Computed values

| formula | symmetry | system | theory | remark | energy of substitution [eV] |
|---|---|---|---|---|---|
| Ba3NiO4 | R-3c | Cs substituting for Ba, 1 in 12 | r²SCAN | - | 3.36 |
| Sn2S3 | - | P substituting for S (2-fold site) in a sheet, 1 in 18 | r2SCAN+D3(BJ) | - | 2.06 |
| Ta-W compound TaW₃ | P4/mmm | Sc-on-Ta substitution, 1 in every 8 substituted | r²SCAN | - | 1.42 |
| 1T-PtSe₂ | - | Rh-on-Pt substitution, 1 in every 9 substituted | PET-OMAD-S (machine-learned potential) | doubtful: it includes the strain energy of another functional's geometry | -0.28 |
| copper cadmium aluminum telluride (CuCdAlTe₃) | Cm | Hg-on-Cu substitution, 1 in every 6 substituted | PET-OMat-S (machine-learned potential) | - | 0.51 |
| Si₅C₇ | Pm | As-on-Si substitution (site 5 of 5), 1 in every 20 substituted | PBEsol | - | 2.18 |
| MgCu2SnTe4 | P-42m | Sb substituting for Te, 1 in 16 | r²SCAN | - | 1.15 |
| Ba2BiTaO6 | R-3 | Sn substituting for Ta, 1 in 4 | PBEsol | doubtful | 5.74 |
| Fe-Co-Ga compound FeCo₂Ga | Fm3̄m | Sb-on-Co substitution, 1 in every 16 substituted | BEEF-vdW | doubtful: it includes the strain energy of another functional's geometry | 2.87 |
| Sc₅GeS₅ | C2/m | Cl-on-S substitution (site 2 of 3), 1 in every 20 substituted | r²SCAN | - | 0.64 |
| MnP-type WP | Pnma | Cd-on-W substitution, 1 in every 16 substituted | PBEsol | - | 2.56 |
| lanthanum zinc carbide (LaZnC) | C2/m | Mg-on-Zn substitution, 1 in every 8 substituted | vdW-DF-C09 | doubtful: it includes the strain energy of another functional's geometry | 0.77 |